First-principles data

DFT (PBEsol) predicts that Ga2Al4PAs5 (space group P3m1) has a cell parameter a of 3.977 Å and a c-axis lattice parameter of 19.63 Å. DFT (PBE) gives ordered Hf0.25Ti0.75O2 (space group Immm, no. 71) a cell parameter a of 6.075 Å, a unit cell dimension b of 6.625 Å and a c-axis lattice parameter of 6.678 Å. DFT (PBEsol) predicts that RuCo2 intermetallic (space group P-3m1, no. 164) (remark: not the ground state) has a cell parameter a of 2.553 Å, a c-axis lattice parameter of 6.102 Å, a density of 10.55 g/cm^3, a mean NN distance of 2.470 Å and a mean bond length at the Co site for 12-fold coordination of 2.522 Å. DFT-LDA gives the tantalum tungsten oxide TaWO4 (space group Cmmm, no. 65) (remark: doubtful: the cell's symmetry or starting geometry may have kept it from a lower structure) a cell parameter a of 6.968 Å, a unit cell dimension b of 7.009 Å and a c-axis lattice parameter of 2.744 Å. DFT (PBEsol) predicts that In (space group Im-3m) has a cell parameter a of 3.722 Å, a density of 7.394 g/cm^3, a mean NN distance of 3.224 Å and a separation of the closest pair of atoms of 3.224 Å. As measured, In (face-centred tetragonal, I4/mmm) has a density of 7.31 g/cm³ (293 K). DFT (PBEsol) predicts that the calcium palladium arsenide CaPd2As2 (space group I4/mmm, no. 139) has a cell parameter a of 4.286 Å, a c-axis lattice parameter of 10.14 Å, a density of 7.180 g/cm^3, a mean NN distance of 2.640 Å and a separation of the closest pair of atoms of 2.455 Å. In the lab, it shows a = 4.299, c = 10.102 Å. DFT (PBEsol) gives Ni substituting for Si in tetragonal WSi2 (space group I4/mmm) (under -3.6% of biaxial strain in the (001) plane, 25% Ni) a cell parameter a of 3.089 Å, a c-axis lattice parameter of 8.167 Å, a doped-site bond distance d_avg, averaged over the 10 nearest neighbours of 2.602 Å and a lattice volume change on a per-atom basis of 2.838 %. DFT-LDA gives InGa2Al2As5 (space group R3m) a cell parameter a of 4.036 Å, a c-axis lattice parameter of 49.55 Å, a density of 4.866 g/cm^3, a mean NN distance of 2.450 Å and a separation of the closest pair of atoms of 2.417 Å. DFT (PBEsol) gives Zr substituting for W (site 2 of 4) in W4Ge3Si5 (space group Cm) (1 in 12) a cell parameter a of 8.639 Å, a unit cell dimension b of 3.247 Å, a c-axis lattice parameter of 12.66 Å, a doped-site bond distance d_avg, averaged over the 10 nearest neighbours of 2.711 Å and a lattice volume change on a per-atom basis of 1.468 %. PBE+D3(BJ) gives a Br_Se center (site 5 of 6) in hafnium zirconium titanium selenide HfZrTiSe6 (space group P3m1, no. 156) (dopant: Br, 16.7%) a cell parameter a of 3.619 Å, a c-axis lattice parameter of 18.23 Å, a doped-site bond distance d_avg, averaged over the 3 nearest neighbours of 2.749 Å and a lattice volume change on a per-atom basis of 0.054 %. DFT (r2SCAN) predicts that the scandium indium aluminum nitride Sc2In2Al3N7 (space group R3m, no. 160) has a cell parameter a of 3.084 Å and a c-axis lattice parameter of 53.17 Å. DFT (PBE) predicts that ordered Mg0.75Zn0.25O (space group P4/mmm, no. 123) has a cell parameter a of 3.022 Å, a c-axis lattice parameter of 8.538 Å, a density of 4.308 g/cm^3, a mean NN distance of 2.124 Å and a separation of the closest pair of atoms of 2.107 Å. DFT (PBEsol) predicts that the indium gallium aluminum phosphide InGa2Al3P6 (space group Cm, no. 8) has a cell parameter a of 14.52 Å, a unit cell dimension b of 3.900 Å, a c-axis lattice parameter of 9.292 Å, a density of 3.417 g/cm^3, a mean NN distance of 2.370 Å and a β (conventional cell) of 105.8 °. DFT (r2SCAN) predicts that O substituting for C in Hf2CSn MAX phase (space group P63/mmc) (1 in 8) has a cell parameter a of 3.310 Å, a c-axis lattice parameter of 14.44 Å, a doped-site bond distance d_avg, averaged over the 6 nearest neighbours of 2.315 Å and a lattice volume change on a per-atom basis of -0.855 %. DFT (PBEsol) gives a Hf_Ta center in tantalum oxide Ta2O5 (space group Pmmn, no. 59) (dopant: Hf, 25%) a cell parameter a of 3.875 Å, a unit cell dimension b of 13.15 Å, a c-axis lattice parameter of 3.890 Å, a doped-site bond distance d_avg, averaged over the 6 nearest neighbours of 2.061 Å and a lattice volume change on a per-atom basis of 2.485 %. DFT (PBEsol) gives a Mg_Al center in 2H-AlP (substitution level 1/18) a cell parameter a of 3.878 Å, a c-axis lattice parameter of 6.361 Å, a doped-site bond distance d_avg, averaged over the 4 nearest neighbours of 2.488 Å and a lattice volume change on a per-atom basis of 0.868 %. PBE+D3(BJ) gives an In_Sn center in ordered Sn0.5Ge0.5S2 (space group P3m1, no. 156) (substitution level 1/4) a cell parameter a of 3.540 Å, a c-axis lattice parameter of 11.43 Å, a doped-site bond distance d_avg, averaged over the 6 nearest neighbours of 2.583 Å and a lattice volume change on a per-atom basis of -1.208 %. DFT (PBE) predicts that In substituting for Zn in MgZnO2 (space group P4/mmm) (10% In) has a cell parameter a of 3.071 Å, a c-axis lattice parameter of 4.336 Å, a doped-site bond distance d_avg, averaged over the 6 nearest neighbours of 2.202 Å and a lattice volume change on a per-atom basis of 3.140 %. DFT (PBE) gives the osmium platinum oxide OsPtO4 (space group Cmmm, no. 65) a cell parameter a of 6.433 Å, a unit cell dimension b of 6.442 Å, a c-axis lattice parameter of 3.247 Å, a density of 11.09 g/cm^3, a mean NN distance of 1.972 Å and a separation of the closest pair of atoms of 1.925 Å. DFT-LDA gives a P_C center (site 6 of 6) in SnSi5C6 (space group P3m1, no. 156) (substitution level 1/24) a cell parameter a of 3.170 Å, a c-axis lattice parameter of 15.63 Å, a doped-site bond distance d_avg, averaged over the 4 nearest neighbours of 2.177 Å and a lattice volume change on a per-atom basis of 2.429 %. DFT (PBE) gives B substituting for C (site 4 of 4) in SnSi5C4Ge2 (space group P3m1) (1 in 12) a cell parameter a of 3.404 Å, a c-axis lattice parameter of 17.57 Å, a doped-site bond distance d_avg, averaged over the 4 nearest neighbours of 2.045 Å and a lattice volume change on a per-atom basis of 1.133 %. DFT (PBE) gives CoNi2S4 (space group I41/amd) a cell parameter a of 6.643 Å and a c-axis lattice parameter of 9.376 Å. DFT (PBE) gives GeSi2O6 (space group C2) a cell parameter a of 8.803 Å, a unit cell dimension b of 4.999 Å, a c-axis lattice parameter of 5.572 Å and a β (conventional cell) of 90.66 °. DFT (PBE) gives Cd3SSeTe (space group P3m1, no. 156) a cell parameter a of 4.417 Å, a c-axis lattice parameter of 10.85 Å, a density of 5.216 g/cm^3, a mean NN distance of 2.659 Å and a separation of the closest pair of atoms of 2.560 Å.